First-principles data

ZrNbMo2Cr4C4 (I4mm, #107) (under 7.5 GPa pressure) was studied in hybrid DFT (HSE06), where its computed band gap equals 0.0 eV.
Within hybrid DFT (HSE06), Ni5AgIn9 (P31m) (+1% biaxial strain in the (0001) plane) is found to have a computed band gap of 0.0 eV.
Within PBEsol+DMFT, ZrTiPd2 (P4/mmm, #123) is found to have a computed band gap of 0.0 eV.
SbAl7As8 (Pmm2) was studied in hybrid DFT (HSE06), where its computed band gap equals 0.0 eV.